| Compound | Method | Remark | Interface dipole [eV] |
|---|---|---|---|
| R-3m Ge4As2Te7(0001) on R-3m BaTiF6(11-20) | r2SCAN+rVV10 | - | -0.10 |
| PtSe2 on Bi2Te2Se | r2SCAN+rVV10 | - | 0.087 |
| Cmcm TiSi₂(010)/Pnma Sr₃SiO(010) | r2SCAN+rVV10 | - | 2.39 |
| P-62m TaN(11-20)/P4₂/mnm TiO₂(100) | r2SCAN+rVV10 | - | -0.44 |
| Cmcm CaPtO3(110) on P2/c ScNbO4(110) | r2SCAN+rVV10 | - | -0.37 |
| 2D heterostructure HfS₃/SnS₂ | r2SCAN+rVV10 | - | -0.072 |
| F-43m InAs(100) on P-4m2 AlInAs2(001) [zincblende (100)], fit 4 | r2SCAN+rVV10 | - | -0.32 |
| P4/mbm Mo₃B₂(201)/Ia-3d Y₃Al₅O₁₂(110) | r2SCAN+rVV10 | - | 1.81 |
| I4₁md NbP(001)/Fm-3m PbTe(100) | r2SCAN+rVV10 | - | 0.06 |
| 2D heterostructure SbI₃/GeBi₂Te₄ | r2SCAN+rVV10 | - | -0.011 |
| R-3m SrZrN₂(10-14)/Fd-3m Gd₂Sn₂O₇(110) | r2SCAN+rVV10 | - | -0.84 |
| C2/c ZnSiO₃(100)/R-3 ZnTiO₃(0001) | r2SCAN+rVV10 | - | -0.43 |
| 2D heterostructure PtSe₂/BiTeCl | r2SCAN+rVV10 | unreliable, as it has next to no gap | -0.007 |
| P2/c InNbO4(010) on Pnma BaI2(101) | r2SCAN+rVV10 | - | -1.58 |
| Cmm2 V₂MoO₈(010)/Imma Zn₂SnO₄(001) [spinel (100)] | r2SCAN+rVV10 | - | 1.84 |
| I4/mmm NbPd₃(001)/Fd-3m ZnGa₂O₄(100) | r2SCAN+rVV10 | - | -0.40 |
| 2D heterostructure HfSe₃/BiITe | r2SCAN+rVV10 | - | -0.042 |
| P6₃/mcm Y₅Ge₃(0001)/I-42d SiO₂(101) | r2SCAN+rVV10 | - | -1.08 |
| P63mc MoN(10-10) on P-43m Cu3NbS4(100) | r2SCAN+rVV10 | - | -0.22 |
| Fm-3m TiC(100) on P41212 SiO2(001) | r2SCAN+rVV10 | - | -0.94 |
| 2D heterostructure Bi₂Te₂S/MoSe₂ | r2SCAN+rVV10 | - | 0.001 |
| I-42d CuPN₂(100)/Pnma GeSe(100) | r2SCAN+rVV10 | - | 0.83 |
| P2₁2₁2₁ As₂O₅(110)/Fddd RuGa₂(010) | r2SCAN+rVV10 | - | 2.44 |